DFT results

Task: estimate the r²SCAN+D3(BJ)-ATM result for SrIn2P2 [R-3m].
Answer: E_f -0.79 eV per atom